Simulation summary

baddeleyite-type HfO2, (Al(Hf) + Nb(Hf)) complex, in its lowest form at each charge; HSE06 hybrid DFT (remark: the pair may not be bound; the supercell may bias an open shell's anisotropy; not checked against measurements); change in defect formation energy at -1.5% volumetric strain under hydrostatic deformation, charge state -2, Fermi level at the VBM -20 meV; change in defect formation energy at +1.5% volumetric strain under hydrostatic deformation, charge state -2, Fermi level at the VBM 58 meV; formation energy at -2% (001) biaxial strain relative to the unstrained crystal, charge state -2, Fermi level at the valence band maximum -180 meV; formation energy at +2% (001) biaxial strain relative to the unstrained crystal, charge state -2, Fermi level at the valence band maximum 161 meV; change in defect formation energy at -1% strain under uniaxial stress along [100], charge state -2, Fermi level at the VBM 74 meV; change in defect formation energy at +1% strain under uniaxial stress along [100], charge state -2, Fermi level at the VBM -66 meV
diamond-cubic Ge (Fd-3m), Re on Ge's site, in its lowest form at each charge; HSE06 hybrid DFT (remark: a charge isn't stable at this strain); Ev-referenced 0/-1 charge-state transition energy at +2% biaxial strain in the (001) plane, most favourable orientation -0.034 eV
AlN, (O(N) + Ti(Al)) complex, charge -1, spin 3/2, about C1 symmetry, nucleus: Al with 4 N at 1.87 to 1.90 Å, 5.3 Å from the atom with the most spin; HSE06 hybrid DFT; ²⁷Al quadrupolar coupling constant 2.57 MHz; EFG asymmetry parameter η 0.77; local spin population from Voronoi analysis 0.009 electrons; local s-channel spin population (PAW-sphere projection) 0.003 electrons; PAW-sphere p spin population of the atom 0.003 electrons; d-projected spin magnetization within the atom's PAW sphere 0.001 electrons
Ti5Si3 (P63/mcm, no. 193), Mn5Si3-type structure, in tension along [10-10], other stresses relaxed; GGA-PBEsol (remark: the same calculation in r2SCAN missed its lab check; in r2SCAN an instability sets in before the peak); theoretical tensile strength, taken at the first true-stress peak 29.9 GPa
hafnon (HfSiO4), (Si(Hf) + Y(Hf)) complex, charge 0, spin 1/2, about Cs symmetry, nucleus: Hf with 8 O at 2.11 to 2.29 Å, 4.64 Å from the atom with the most spin; DD-PBE0 on HSE06 geometries (remark: a lower, rearranged state exists; the isotropic part lacks core polarization); ¹⁷⁷Hf Fermi contact hyperfine interaction -1.24 MHz; ¹⁷⁷Hf anisotropic hyperfine parameter b (A∥ = a + 2b) -0.04 MHz
a-SiO2 surface with 4.1 Si-CH3 moieties per nm², one impact of a neutral 25 eV H atom, incident along the normal, aimed at a point 0.1 Å from the highest Si atom, on a line that passes 1.28 Å from H 1.7 Å above the top and 1.40 Å from C 0.8 Å above the top, slab at 0 K, depths below the host's highest atom, negative above it; r2SCAN molecular dynamics (remark: the pseudopotentials make the closest collision's repulsion too low; one trajectory, not a mean; a learned potential made the glass); projectile dNN (t = 5.8 fs) 0.87 Å; projectile dNN (t = 6.4 fs) 0.71 Å; projectile dNN (t = 7.5 fs) 1.15 Å; projectile dNN (t = 8.5 fs) 1.55 Å; projectile dNN (t = 10.5 fs) 2.43 Å; projectile dNN (t = 11.5 fs) 2.98 Å
bare (110)-oriented tantalum surface, ordered monolayer of the alkyne C12H5F17 (R-C≡CH → RCC* + ½ H2, R = 1H,1H,2H,2H-perfluorodecyl), 3.26 molecules per nm², 1 per cell; rev-vdW-DF2 (remark: this kind of calculation missed its lab check); SAM thickness (uncoated surface's top atom to molecules' top atom, H atoms excluded) 13.5 Å
IrAl3 (P63/mmc, no. 194), Na3As-type structure, in tension along [10-10], other stresses relaxed; r2SCAN meta-GGA; volume strain εV in tension at ε = 13.1% 6.2 %; volume strain εV in tension at ε = 13.4% 6.0 %; volume strain εV in tension at ε = 13.8% 5.9 %; volume strain εV in tension at ε = 15% 5.1 %
GaN, (H(i) + N(i)) complex, net spin 0 μB at charge +2 and 1 μB at charge +1; r2SCAN meta-GGA (remark: the pair isn't bound at some charges; one charge would lose its carrier to a band); ΔQ (+2/+1) 1.90 amu^½ Å; peak atomic displacement for the +2/+1 charge-state pair 0.16 Å
RhH(CO)4 adsorbed on NH-precovered Rh(111) with 6.0 NH per nm², 1.01 nm² cell; rev-vdW-DF2 (remark: a bond is so stretched that an adsorbate may be little more than its pieces; the layer rearranges into a higher form than its reference, and a lower one may exist; an adsorbed state may be short-lived; it may split as it lands); shortest Rh-Rh bond length at the adsorbate/surface interface 2.71 Å; shortest C–Rh bond length between adsorbate and surface 1.99 Å; shortest H–Rh bond length between adsorbate and surface 1.78 Å; longest Rh–C bond in the adsorbed species 2.08 Å; longest C–O bond in the adsorbed species 1.19 Å
Al(CH3)2Cl adsorbed on Al/Rh-terminated RhAl(110) precovered with 3.0 PF3 per nm², 1.01 nm² cell; rev-vdW-DF2 (remark: this method missed its lab check on clean surfaces); adsorbate binding energy (negative = attractive) -1.40 eV; adsorption energy difference from the bare surface (positive if weaker) 0.22 eV
amorphous In-Zn mixed oxide with a molar In-to-Zn ratio of 1:5, In atom (bonded to 5 O; to 6 O without the defect; 3.78 Å from the defect) at interstitial H (charge -1; as a hydroxyl; nearest metals Zn at 2.3 Å, Zn at 2.3 Å, Zn at 2.6 Å, In at 2.6 Å and In at 2.6 Å); r2SCAN meta-GGA (remark: such values missed their lab check, which had only other elements; a learned potential made the glass; metals trap two of the electrons, and in HSE06 such forms are almost never as stable as charge +1); ¹¹⁵In NMR quadrupolar coupling parameter C_Q 253 MHz; EFG asymmetry parameter η 0.08
the aqueous cleavage of the In-As bond of In(OH)2(H2O)-AsH2 (a cluster model of InAs) by acid hydrolysis with H3O⁺, 1 further explicit water, etchant at 1 mol/L, hydrolysis; LC-ωPBE-D3(BJ)/SMD//B3LYP-D4 (remark: this method missed its lab check; the metal has fewer neighbors than in many solids, so may react far more easily than its film; the metal may hold too few waters; with so few waters the barrier may be far off; ωB97M-V's barriers on metals are below measured ones); overall free-energy barrier ΔG‡ (25 °C, largest climb from the reactants or any earlier minimum) 96.0 kJ mol⁻¹; log10 of the Eyring rate constant per bond (s⁻¹) at 25 °C and 1 M etchant -4.0
HBr adsorbed on bare anatase TiO2(001), coverage 0.78 per nm², reacted: split into Br (on Ti) and H (on O), 1 Br-H bond opened; rev-vdW-DF2//r2SCAN+rVV10 (remark: not checked against measurements; the real surface's reconstruction is left out; the surface is metastable, as it has a lower form; other products may be lower); reactive adsorption energy relative to the gas-phase molecule (negative = exothermic) -2.02 eV
amorphous-phase SnO2, reaction Sn-O + CH3OH → Sn-OCH3 + H-O of one molecule with one Sn-O bond, mean over 3 typical bonds; PBE0-D3(BJ) on r2SCAN+rVV10 geometries (remark: the same calculation in r2SCAN+rVV10 missed its lab check on reaction energies; a learned potential made the glass; the search is unsure in glasses with a metal; many such bonds gave no path; at some sites the attacked bond doesn't fully break; at some sites it includes a lasting rearrangement of the glass); E(product) − E(empty glass) − E(free molecule) 2.79 eV
theta-Al2O3, (Hf(Al) + v(Al)) complex, charge +1, spin 3/2, on the Al site with 4 O at a mean 1.77 Å and the Al site with 4 O at a mean 1.77 Å, about Cs symmetry, nucleus: Hf with 6 O at 1.98 to 2.16 Å, part of the defect, 3.41 Å from the atom with the most spin; PBEsol on HSE06 geometries (remark: the ground state is unsure; the isotropic part lacks core polarization); ¹⁷⁷Hf Fermi contact hyperfine interaction -4.94 MHz; ¹⁷⁷Hf anisotropic hyperfine parameter b (A∥ = a + 2b) 0.52 MHz
amorphous-phase Y2Si2O7, one H2 molecule, at one cell's lowest site, centred 2.49 Å from the nearest atom of the undisturbed glass, closest contact H to O 2.18 Å; r2SCAN on r2SCAN+rVV10 geometries (remark: not checked against measurements; a learned potential made the glass); incorporation energy E_inc (free-gas reference, negative means bound) 0.03 eV
InAlP2 (P-4m2, no. 115), point defect Ag(i); r2SCAN with HSE06 band edges (remark: a lower state may be missing; a further charge may be stable); highest stable charge state 1 e; lowest thermodynamically stable charge state -1 e
bare monoclinic ZrO2(-111), I atom (bonded to Hf) of intact adsorbed HfI4, coverage 0.75 per nm²; PBEsol ΔSCF on r2SCAN+rVV10 geometries (remark: its lab check passed, but had no case like this); I 3d5/2 core-level binding energy (CLBE, from the surface's pre-adsorption vacuum level, aligned to one measured peak) 623.99 eV
Ga7AlAs8 (F-43m, no. 216), point defect Ba(Ga), an ordered alloy, on the 24g site with 4 As neighbours at a mean 2.46 Å, in the growth that favours it most, with chemical potentials relative to the elements of -2.64 eV for Ba and -0.75 eV for Ga; r2SCAN with HSE06 band edges (remark: not converged with the cell's size; not checked against measurements); defect formation energy at the valence band maximum (q = +1) 2.91 eV; defect formation energy at the valence band maximum (q = 0) 3.37 eV; defect formation energy at the valence band maximum (q = -1) 4.11 eV; formation energy (EF = Eg/2) 3.36 eV
amorphous InGaZnO4 surface carrying 6.9 × 10¹⁴ OH/cm², band of the bend of OH bonded to two Zn (the lower in wavenumber of 2 such; one mode per cell) at the reacting site before the step O-SiH3* + H2O → O-SiH2(OH)* + H2 (earlier: SiH3(NiPr2) binds at O-H and loses NiPr2 as HNiPr2), 1.2 nm² cell; GGA-PBEsol (remark: not checked against measurements; one small patch, and a learned potential made the glass); IR intensity per cell from the dynamic dipole normal to the surface 2.3 km/mol
w-ZnO with 4.17% Ga and 2.08% compensating vacancies on the cation sublattice, stress-free, one quasi-random Zn45Ga2O48 cell, lowest unconstrained path found for polarization reversal in 48 formula units; GGA-PBEsol (remark: not checked against measurements); polarization switching barrier 47.1 meV per formula unit
gas-phase ligand exchange MoH2(EtCp)2 + SiH3N(CH3)2 → MoH(N(CH3)2)(EtCp)2 + SiH4; transition-state theory with Eckart tunneling on PW6B95-D3(BJ)//ωB97X-D3(BJ) (remark: not checked against measurements; part of the path wasn't followed, so the barrier may be higher); log₁₀ of the second-order rate constant (cm³ molecule⁻¹ s⁻¹) in the infinite-pressure limit at 100 °C -46.1; log₁₀ of the second-order rate constant (cm³ molecule⁻¹ s⁻¹) in the infinite-pressure limit at 200 °C -40.0; log₁₀ of the second-order rate constant (cm³ molecule⁻¹ s⁻¹) in the infinite-pressure limit at 300 °C -36.0; log₁₀ of the second-order rate constant (cm³ molecule⁻¹ s⁻¹) in the infinite-pressure limit at 400 °C -33.2
isolated slab of 6 cation layers cleaved from bulk rutile TiO2 (P42/mnm) along the (110) plane, 2×1 cell, bare, doped with 2 Dy for Ti and 1 O vacancy per 38 Å² cell, dopants in the middle layers; r2SCAN on r2SCAN+rVV10 geometries (remark: not checked against measurements); solution energy (taking up bixbyite Dy2O3 and giving off rutile TiO2) 0.786 eV per Dy; magnitude of the change in the vacuum-level step ΔE_vac due to doping 0.69 eV
H2 adsorbed on Si-terminated IrSi(011) (axes b < a < c) carrying 8.9 preadsorbed Cl per nm², 1.57 nm² cell; RPBE//rev-vdW-DF2 (remark: the same calculation in rev-vdW-DF2 missed its lab check on clean surfaces); adsorbate binding energy (negative = attractive) 0.22 eV
adsorbed magnesocene on an adsorbate-free Ti(0001) surface, coverage 0.84 per nm², intact; rev-vdW-DF2 (remark: the program warned about an electronic state; at best metastable, as a reacted form is lower in r2SCAN+rVV10); shortest bond from adsorbate C to surface Ti 2.08 Å
near-interface V_Si in the Si(001)/SiO2 system, interface model 3, 2.1 Å into the Si from interface 1, at a site bonded to 4 Si; HSE06 hybrid DFT (remark: one site in one model; the defect moves or rebonds away from this site; its rebonding leaves an atom further out short of a bond); total spin magnetisation in charge state +1 1 μB; smallest Si-Si interatomic distance across the vacant site (charge state +1) 2.39 Å; largest Hirshfeld atomic magnetic moment, on Si, in charge state +1 0.57 μB
TiAl3 (I4/mmm), D022 structure, in tension along [100], other stresses relaxed; GGA-PBEsol; true tensile stress at 13.1% strain 16.8 GPa; true tensile stress at 13.8% strain 9.42 GPa; true tensile stress at 15% strain 6.70 GPa
NiSi2 (Fm-3m, no. 225), vacancy-assisted Co migration, on Ni's site, paired with a vacancy of Ni, rich limits set by the pure elements or spontaneous vacancies, ignoring other compounds; PBEsol on r2SCAN geometries (remark: the same calculation in r2SCAN missed its lab check; an upper bound; diffusion in real samples may be far faster); activation energy of diffusion with equilibrium vacancies, Ni-rich 6.21 eV; activation energy of diffusion with equilibrium vacancies, Si-rich 4.85 eV
SiHF2* → SiF2* + H* on Si-terminated ZrSi2(021) (c < a < b); optB88-vdW//rev-vdW-DF2 (remark: the same calculation in rev-vdW-DF2 missed its lab check); forward activation barrier from the adsorbed reactant 0.68 eV
a-InGaZnO (In:Ga:Zn = 1:1:4), O atom (bonded to 4 Zn; 3.47 Å from the defect) at an O vacancy (charge 0; the missing O was bonded to 1 In and 2 Zn; nearest metals Zn at 1.6 Å, Zn at 1.7 Å, In at 1.8 Å, Zn at 2.8 Å and In at 3.0 Å); r2SCAN meta-GGA (remark: such values missed their lab check; a learned potential made the glass); ¹⁷O quadrupolar coupling constant C_Q -0.96 MHz; EFG asymmetry parameter η 0.76
beta-Si3N4, point defect Ir(i), charge -3, atom: Si with 4 N at 1.81 to 1.91 Å and 1 Ir at 2.40 Å, 2.4 Å from the defect; PBEsol ΔSCF on r2SCAN geometries (remark: such values missed their lab check; the frozen core may make Si's shifts 10 to 20% too large); Si 2p core-level shift relative to the perfect crystal -2.06 eV